Within r²SCAN, orthorhombic strontium lutetium oxide in Cmcm, no. 63 is found to have a phonon free energy F_ph(50 K) of 53 meV atom⁻¹, a phonon free energy F_ph(100 K) of 50 meV atom⁻¹, a phonon free energy F_ph(200 K) of 38 meV atom⁻¹, a phonon free energy F_ph(298 K) of 18 meV atom⁻¹, a phonon free energy F_ph(600 K) of -84 meV atom⁻¹ and a phonon free energy F_ph(1000 K) of -276 meV atom⁻¹.